| formula | symmetry | system | theory | result |
|---|---|---|---|---|
| SrMgAlSn$_2$ | I$\bar{4}$m2 | - | PBEsol | density of states within about 0.4 eV of the Fermi energy 0.382 states/eV per atom |
| Sr$_2$CoPdN | P4/mmm | Ba at the Sr position, 1 out of 12 | LDA | density of states within about 0.4 eV of the Fermi energy 0.499 states/eV per atom |
| TaSn$_3$S$_6$Se$_2$ | - | neutral missing S atom (site 6 of 6) in a sheet, 36-atom supercell | HSE06 | density of states within about 0.4 eV of the Fermi energy 0.151 states/eV per atom |
| Ta$_4$FePt | P4/mcc | neutral missing Pt atom, 24-atom supercell | rev-vdW-DF2 | density of states within about 0.4 eV of the Fermi energy 1.012 states/eV per atom |
| TiTaIr$_2$Co$_4$ | Pmm2 | neutral missing Co atom (site 1 of 4), 32-atom supercell | r2SCAN+rVV10 | density of states within about 0.4 eV of the Fermi energy 0.921 states/eV per atom |
| Sc$_2$SbTe | R3m | neutral missing Sc atom (site 1 of 2), 28-atom supercell | LDA | density of states within about 0.4 eV of the Fermi energy 0.485 states/eV per atom |
| TiVPt$_6$ | P4/mmm | Cu at the Pt position (next to 8 Pt and 4 V), 1 out of 24 | PBEsol | density of states within about 0.4 eV of the Fermi energy 0.837 states/eV per atom; near-E$_F$ spin polarization 56.23 %; net spin magnetization integrated over the cell 5.869 μB; largest atomic spin magnetic moment 1.436 μB |
| La2Cu4AlSn3 | P-4m2 | neutral Al-on-La antisite, 30-atom cell | r2SCAN+SOC | density of states within about 0.4 eV of the Fermi energy 0.362 states/eV per atom |